Crystal	Symmetry	Functional	Result
C<sub>8</sub>H<sub>7</sub>Br<sub>2</sub>NO	P2<sub>1</sub>/c, No. 14	r²SCAN+rVV10	number of 2p electrons per nitrogen atom in filled states 4.0; occupied N 2p band center relative to the valence band maximum -5.95 eV; number of 4p electrons per bromine atom in filled states 5.0; occupied Br 4p band center relative to the valence band maximum -3.21 eV
Al<sub>2</sub>AuZr<sub>2</sub>	C2/m, No. 12	r2SCAN	average partial charge on zirconium by Bader partitioning 1.33 e; average partial charge on gold by Bader partitioning -2.85 e; average partial charge on aluminum by Bader partitioning 0.10 e